compound & case & theory & remark & result \\
\hline
gas-phase protolysis MoO2(acac)2 + HCl → MoO2(acac)Cl + Hacac & Hacac: acetylacetone (enol), acac: acetylacetonate & PW6B95-D3(BJ)//ωB97X-D3(BJ) & the same calculation in ωB97M-V missed its lab check on transition metals' reaction enthalpies & reaction enthalpy at 298 K 10.3 kJ/mol \\
the gas-phase addition W((CH3)3CN)2(N(CH3)2)2 + CH3OH → W((CH3)3CNH)((CH3)3CN)(N(CH3)2)2(CH3O) & - & ωB97M-V//ωB97X-D3(BJ) & not checked against measurements & reaction enthalpy at 298 K -60.1 kJ/mol; Gibbs energy of reaction at 100 °C and 1 bar 17.2 kJ/mol; Gibbs energy of reaction at 200 °C and 1 bar 36.7 kJ/mol; Gibbs energy of reaction at 300 °C and 1 bar 55.7 kJ/mol; Gibbs energy of reaction at 400 °C and 1 bar 74.4 kJ/mol \\
gas-phase protolysis Mo(CH2CHCH2)Cp(CO)2 + HBr → MoCpBr(CO)2 + CH3CHCH2 & - & ωB97M-V//ωB97X-D3(BJ) & this method missed its lab check on transition metals' reaction enthalpies & reaction enthalpy at 298 K 0.5 kJ/mol; Gibbs energy of reaction at 100 °C and 1 bar -20.3 kJ/mol; Gibbs energy of reaction at 200 °C and 1 bar -25.3 kJ/mol; Gibbs energy of reaction at 300 °C and 1 bar -30.2 kJ/mol; Gibbs energy of reaction at 400 °C and 1 bar -34.8 kJ/mol \\
protolytic elimination of HBr from Ta(OH)$_3$Br$_2$ + H$_2$O to form Ta(OH)$_4$Br in the gas phase & - & r²SCAN-D4//ωB97X-D3(BJ) & the same calculation in ωB97M-V missed its lab check on transition metals' reaction enthalpies & reaction enthalpy at 298 K 5.9 kJ/mol \\
gas-phase oxidative-addition pathway from Pt(CH$_3$)$_2$(CO) + CH$_3$OH to PtH(CH$_3$O)(CH$_3$)$_2$(CO) & - & ωB97M-V//ωB97X-D3(BJ) & this method missed its lab check on transition metals' reaction enthalpies; a species has a lower, rearranged form; the path may end in a higher isomer of the product & reaction enthalpy at 298 K 45.4 kJ/mol; Gibbs energy of reaction at 100 °C and 1 bar 110.4 kJ/mol; Gibbs energy of reaction at 200 °C and 1 bar 127.7 kJ/mol; Gibbs energy of reaction at 300 °C and 1 bar 144.7 kJ/mol; Gibbs energy of reaction at 400 °C and 1 bar 161.6 kJ/mol \\
protolytic elimination of H$_2$ from GeH$_2$(OH)$_2$ + H$_2$O to form GeH(OH)$_3$ in the gas phase & - & ωB97M-V//ωB97X-D3(BJ) & - & reaction enthalpy at 298 K -39.8 kJ/mol; Gibbs energy of reaction at 100 °C and 1 bar -33.5 kJ/mol; Gibbs energy of reaction at 200 °C and 1 bar -32.2 kJ/mol; Gibbs energy of reaction at 300 °C and 1 bar -31.1 kJ/mol; Gibbs energy of reaction at 400 °C and 1 bar -30.3 kJ/mol \\
the gas-phase protolysis TaCl5 + HBr → TaBrCl4 + HCl & - & PBE0-D3(BJ)//ωB97X-D3(BJ) & the same calculation in ωB97M-V missed its lab check on transition metals' reaction enthalpies & reaction enthalpy at 298 K 0.8 kJ/mol \\
protolytic elimination of CH$_4$ from BH(CH$_3$)$_2$ + H$_2$ to form BH$_2$CH$_3$ in the gas phase & - & PW6B95-D3(BJ)//ωB97X-D3(BJ) & - & reaction enthalpy at 298 K -3.4 kJ/mol \\
the gas-phase protolysis InCp + CH3SH → In(CH3S) + CpH & - & r²SCAN-D4//ωB97X-D3(BJ) & - & reaction enthalpy at 298 K 51.8 kJ/mol \\
the gas-phase silylation WBr5 + SiHCl3 → W(SiCl3)Br4 + HBr & - & ωB97M-V//ωB97X-D3(BJ) & not checked against measurements; strong spin-orbit coupling is left out & reaction enthalpy at 298 K 69.6 kJ/mol; Gibbs energy of reaction at 100 °C and 1 bar 78.2 kJ/mol; Gibbs energy of reaction at 200 °C and 1 bar 81.3 kJ/mol; Gibbs energy of reaction at 300 °C and 1 bar 84.5 kJ/mol; Gibbs energy of reaction at 400 °C and 1 bar 87.6 kJ/mol \\
the gas-phase abstraction Ti(CH3)Cl3 + CH3 → Ti(CH2)Cl3 + CH4 & - & PW6B95-D3(BJ)//ωB97X-D3(BJ) & the same calculation in ωB97M-V missed its lab check on transition metals' reaction enthalpies & reaction enthalpy at 298 K -27.3 kJ/mol \\
gas-phase protolysis SiH(N(CH3)2)3 + HI → SiHI(N(CH3)2)2 + HN(CH3)2 & - & ωB97M-V//ωB97X-D3(BJ) & - & reaction enthalpy at 298 K -20.0 kJ/mol; Gibbs energy of reaction at 100 °C and 1 bar -33.8 kJ/mol; Gibbs energy of reaction at 200 °C and 1 bar -37.4 kJ/mol; Gibbs energy of reaction at 300 °C and 1 bar -40.9 kJ/mol; Gibbs energy of reaction at 400 °C and 1 bar -44.3 kJ/mol \\
the gas-phase ligand exchange Mo(N(CH3)2)4 + AlH3 → MoH(N(CH3)2)3 + AlH2(N(CH3)2) & - & PW6B95-D3(BJ)//ωB97X-D3(BJ) & not checked against measurements & reaction enthalpy at 298 K -14.5 kJ/mol \\
the gas-phase silylation VCl4 + SiH2Cl2 → V(SiHCl2)Cl3 + HCl & - & ωB97M-V//ωB97X-D3(BJ) & not checked against measurements & reaction enthalpy at 298 K 91.7 kJ/mol; Gibbs energy of reaction at 100 °C and 1 bar 93.2 kJ/mol; Gibbs energy of reaction at 200 °C and 1 bar 94.7 kJ/mol; Gibbs energy of reaction at 300 °C and 1 bar 96.1 kJ/mol; Gibbs energy of reaction at 400 °C and 1 bar 97.7 kJ/mol \\
gas-phase oxidative-addition pathway from Pt(CH$_3$)$_2$(CO)$_2$ + CH$_3$CH$_2$I to Pt(C$_2$H$_5$)(CH$_3$)$_2$I(CO)$_2$ & - & r²SCAN-D4//ωB97X-D3(BJ) & the same calculation in ωB97M-V missed its lab check on transition metals' reaction enthalpies & reaction enthalpy at 298 K -7.8 kJ/mol \\
gas-phase abstraction by CH$_3$ from Cu(N,N'-dimethylacetamidinate), giving Cu(CH$_3$NC(CH$_3$)NCH$_2$) + CH$_4$ & Me-amd: N,N'-dimethylacetamidinate & ωB97M-V//ωB97X-D3(BJ) & this method missed its lab check on transition metals' reaction enthalpies & reaction enthalpy at 298 K -103.7 kJ/mol; Gibbs energy of reaction at 100 °C and 1 bar -96.9 kJ/mol; Gibbs energy of reaction at 200 °C and 1 bar -95.2 kJ/mol; Gibbs energy of reaction at 300 °C and 1 bar -93.4 kJ/mol; Gibbs energy of reaction at 400 °C and 1 bar -91.7 kJ/mol \\
gas-phase abstraction from Nb(CH$_3$)$_3$Cl$_2$ by atomic hydrogen to form Nb(CH$_2$)(CH$_3$)$_2$Cl$_2$ and H$_2$ & - & PW6B95-D3(BJ)//ωB97X-D3(BJ) & the same calculation in ωB97M-V missed its lab check on transition metals' reaction enthalpies; a species has a lower, rearranged form & reaction enthalpy at 298 K -31.4 kJ/mol \\
ligand redistribution SiH$_2$I$_2$(g) + Ga(CH$_3$)$_3$(g) → SiHI$_2$CH$_3$(g) + GaH(CH$_3$)$_2$(g) & - & PW6B95-D3(BJ)//ωB97X-D3(BJ) & not checked against measurements & reaction enthalpy at 298 K -23.4 kJ/mol \\
ligand redistribution HfI$_4$(g) + In(CH$_3$)$_3$(g) → Hf(CH$_3$)I$_3$(g) + In(CH$_3$)$_2$I(g) & - & PBE0-D3(BJ)//ωB97X-D3(BJ) & not checked against measurements & reaction enthalpy at 298 K -11.8 kJ/mol \\
ligand-exchange pathway from RhCl3 + Ga(CH3)3 to Rh(CH3)Cl2 + Ga(CH3)2Cl in the gas phase & - & PW6B95-D3(BJ)//ωB97X-D3(BJ) & not checked against measurements; a ground state's spin is unsure & reaction enthalpy at 298 K -141.4 kJ/mol \\
the gas-phase abstraction RhCl3 + GeH3 → RhCl2 + GeH3Cl & - & CCSD(T)//ωB97X-D3(BJ) & the same calculation in ωB97M-V missed its lab check on transition metals' reaction enthalpies; a ground state's spin is unsure; a large T1 diagnostic & reaction enthalpy at 298 K -206.4 kJ/mol \\
gas-phase protolysis Mo(N(CH3)2)4 + (CH3)2NNH2 → Mo(CH3N(CH3)NH)(N(CH3)2)3 + HN(CH3)2 & - & ωB97M-V//ωB97X-D3(BJ) & this method missed its lab check on transition metals' reaction enthalpies & reaction enthalpy at 298 K -7.7 kJ/mol; Gibbs energy of reaction at 100 °C and 1 bar -4.0 kJ/mol; Gibbs energy of reaction at 200 °C and 1 bar -3.5 kJ/mol; Gibbs energy of reaction at 300 °C and 1 bar -3.0 kJ/mol; Gibbs energy of reaction at 400 °C and 1 bar -2.6 kJ/mol \\
the gas-phase reaction Hf(MeCp)2(CH3)2 + Si(OH)(CH3)(OSiH3)2 → Hf(OSi(CH3)(OSiH3)2)(MeCp)(CH3)2 + MeCpH & second reactant: a molecular model of a silanol beside a methyl; surface modeled: a low-k organosilicate; MeCpH: 1-methylcyclopentadiene & PW6B95-D3(BJ)//ωB97X-D3(BJ) & not checked against measurements & reaction enthalpy at 298 K -14.3 kJ/mol \\
the gas-phase ligand exchange Sc(N(CH3)2)3 + AlCl3 → Sc(N(CH3)2)2Cl + Al(N(CH3)2)Cl2 & - & ωB97M-V//ωB97X-D3(BJ) & not checked against measurements & reaction enthalpy at 298 K -78.5 kJ/mol; Gibbs energy of reaction at 100 °C and 1 bar -82.3 kJ/mol; Gibbs energy of reaction at 200 °C and 1 bar -83.5 kJ/mol; Gibbs energy of reaction at 300 °C and 1 bar -84.6 kJ/mol; Gibbs energy of reaction at 400 °C and 1 bar -85.7 kJ/mol \\